a learned potential predicts that glassy TaSiYOxNy (Ta:Si:Y = 40:35:25, O:N = 71:29) has a ρ_mass of 5.721 g/cm³, a number density (ρN) of 73.191 atoms/nm³ and a mean cation co-ordination number of 5.246. r2SCAN+rVV10 predicts that glassy SiOxNy (O:N = 85:15) (remark: a learned potential made the glass) has a dens. of 2.41 g/cm³. r2SCAN+rVV10 gives glassy SiCaOxNy (Si:Ca = 88:12, O:N = 41:59) (remark: a learned potential made the glass) a mass density ρm of 2.829 g/cm³, a Young's modulus (Y) of 152.453 GPa, a mean number of nearest neighbours around a cation of 4.212, an average bond length of 1.828 angstrom and a ΔEf of -1.822 eV per atom. r2SCAN+rVV10 predicts that glassy La0.53Al0.41Zr0.06O1.53 (remark: a learned potential made the glass) has a dens. of 5.21 g/cm³.